Simulation summary

Formula	Space group	System	Method	Compression modulus [GPa]
RhAuCu4	#47	-	PET-OMAD-S (machine-learned potential)	172
MnFe8Ni3	Pmmm	on the lattice of MnFe8Pd3	SevenNet-0 (machine-learned potential)	96
SrRu2S6	#162	-	SOGGA11	92
Tl3MnCl5	#140	-	HISS	17
TaNbWMo	#93	-	PET-OMat-S (machine-learned potential)	225
CdCr2GeO6	R3	-	PBEsol	204
K2Mg2SbBi	#99	-	PET-OMAD-S (machine-learned potential)	21
ZrAgSi2	#129	-	PET-OMat-S (machine-learned potential)	117